Simulation summary

Cs2 F6 Rb1 Sb1 (Fm3̄m, no. 225) was studied in DFT-r2SCAN (remark: without LO-TO splitting), where its highest Γ-point phonon frequency equals 461 1/cm.